DFT results

Pt2SSe2Te (P3m1), free-standing 2D crystal, 3 layers / DFT-LDA (remark: doubtful) / vacuum work function: 4.76 eV